Computed values

Task: estimate the DFT (r2SCAN) result for Ca2PF (R-3m, No. 166).
Answer: average volume per atom 21 Å3/atom

Task: estimate the DFT (r2SCAN) result for Sc5P2S4 (C2/m, No. 12).
Answer: net magnetization 0.0 Bohr magnetons per atom